Calculated properties

AgRhS2 [P21/m] was studied in HSE06, where its calculated bandgap equals 1.64 eV.
Ca2Pd2In [Cmmm] was studied in r2SCAN, where its calculated bandgap equals 0.00 eV.